Calculated properties

Crystal, Symmetry, Theory, Remark, Formation energy [eV per atom]
monoclinic ordered Mg₀.₂₅Zn₀.₇₅S₀.₂₅Se₀.₇₅, Cm, DFT (LDA), -, -0.79
cubic GaLu₃N, Pm3̄m, SCAN, -, -1.10
tetragonal ordered BaW₀.₅Mo₀.₅O₄, I4̄, DFT-r2SCAN, -, -2.82
trigonal BaK₂O₂, P3̄m1, DFT-PBEsol, -, -1.63
trigonal Hf₆O, P3̄1m, DFT-HSE06, -, -0.82
orthorhombic Sn₃S₂Se, Immm, WC, doubtful: it includes the strain energy of another functional's geometry, -0.45
Bi3S3Te2, I4/mmm, DFT (LDA), doubtful: it includes the strain energy of another functional's geometry, -0.09
monoclinic Sn₂InCu₆Rh₃, C2/m, r2SCAN+D3(BJ)-ATM, -, -0.18
trigonal SnGa₂Ni₂, P3̄m1, DFT-r2SCAN, -, -0.24
orthorhombic AgLiGeO₃, P2₁2₁2₁, DFT-r2SCAN, -, -1.51
orthorhombic TiWSiGe, Pmm2, vdW-DF-cx, doubtful: it includes the strain energy of another functional's geometry, -0.25
trigonal ordered Sn₀.₃₇₅Ge₀.₃₇₅Si₀.₂₅, P3m1, optB88-vdW, -, 0.10
CsIn5Bi2, P3m1, r2SCAN+SOC, doubtful: it includes the strain energy of another functional's geometry, -0.04
BaCuP, I41md, DFT-r2SCAN, -, -0.84
calcite-type indium borate, -, DFT-PBEsol, -, -2.13
rhombohedral ordered HgS₀.₄Se₀.₆, R3m, PET-OMAD-S (machine-learned potential), -, -0.19